{"compound": "Si(100)-(2×1):H with one H on each dimer atom", "system": "etch step (*Si)2(*SiH)SiF + HF(g) + NH3(g) → (*Si)(*SiH)SiF2 + *SiH + NH3(g) (HF breaking the Si-Si back bond, with NH3 as the proton's relay), cell area 1.18 nm²", "method": "transition-state theory on rev-vdW-DF2//r2SCAN+rVV10", "remark": "r2SCAN+rVV10 missed its lab check on barriers", "log10 k (k in s⁻¹) at 25 °C, starting from the adsorbed state": -0.4, "log10 k (k in s⁻¹) at 250 °C, starting from the adsorbed state": 5.1, "log10 k (k in s⁻¹) at 600 °C, starting from the adsorbed state": 8.1}
{"compound": "α-quartz SiO2(0001) with 9.7 geminal OH groups per nm²", "system": "etch step (*O)2Si(OH)2 + HF(g) + H2O(g) → (*O)2SiF(OH) + H2O(g) + H2O(g) (HF replacing OH, with H2O as the proton's relay), cell area 1.44 nm²", "method": "transition-state theory on HSE06-D3(BJ)//r2SCAN+rVV10", "remark": "r2SCAN+rVV10 missed its lab check on barriers; the products lie above the transition state", "log10 k (k in s⁻¹) at 25 °C, starting from the adsorbed state": -2.5, "log10 k (k in s⁻¹) at 250 °C, starting from the adsorbed state": 3.2, "log10 k (k in s⁻¹) at 600 °C, starting from the adsorbed state": 6.2}
{"compound": "Si0.5Ge0.5(100), with OH on each dimer's Si and H on its Ge, on alternate sides of the row", "system": "reaction O-H* + HfCl4 → O-HfCl3* + HCl (first ligand exchange), surface supercell of 1.22 nm²", "method": "transition-state theory on r2SCAN+rVV10", "remark": "this method missed its lab check on barriers; one random arrangement of the alloy", "log10 k (s⁻¹) for barrier crossing from the adsorbed state, 100 °C": 4.5, "log10 k (s⁻¹) for barrier crossing from the adsorbed state, 200 °C": 6.2, "log10 k (s⁻¹) for barrier crossing from the adsorbed state, 300 °C": 7.4, "log10 k (s⁻¹) for barrier crossing from the adsorbed state, 400 °C": 8.2}
{"compound": "OH/H-terminated Ge(100)-(2×1), one of each per dimer, with all OH groups on the same side of the dimer row", "system": "reaction O-H* + WF6 → O-WF5* + HF (first ligand exchange), surface supercell of 1.28 nm²", "method": "transition-state theory on HSE06-D3(BJ)//r2SCAN+rVV10 with a ωB97M-V cluster correction", "remark": "r2SCAN+rVV10 missed its lab check on barriers", "log10 k (s⁻¹) for barrier crossing from the adsorbed state, 300 °C": 6.1, "log10 k (s⁻¹) for barrier crossing from the adsorbed state, 400 °C": 7.1}
{"compound": "zinc-blende ZnS(110), with one H2S for each top Zn, a third of them split into SH and H", "system": "reaction S-H* + MoO2Cl2 → S-MoO2Cl* + HCl (first ligand exchange), surface supercell of 1.22 nm²", "method": "transition-state theory on ωB97M-V//r2SCAN+rVV10", "remark": "r2SCAN+rVV10 missed its lab check on barriers; the reference surface relaxed to a lower form", "log10 k (s⁻¹) for barrier crossing from the adsorbed state, 300 °C": 5.4, "log10 k (s⁻¹) for barrier crossing from the adsorbed state, 400 °C": 6.5}
{"compound": "bare monoclinic HfO2(-111)", "system": "reaction HfCl4 → HfCl3* + Cl* (dissociative adsorption), 1.31 nm² cell", "method": "transition-state theory on RPBE//r2SCAN+rVV10", "remark": "r2SCAN+rVV10 missed its lab check on barriers; a lower path may exist", "log10 k (s⁻¹) for barrier crossing from the adsorbed state, 100 °C": 4.7, "log10 k (s⁻¹) for barrier crossing from the adsorbed state, 200 °C": 6.3, "log10 k (s⁻¹) for barrier crossing from the adsorbed state, 300 °C": 7.4, "log10 k (s⁻¹) for barrier crossing from the adsorbed state, 400 °C": 8.1}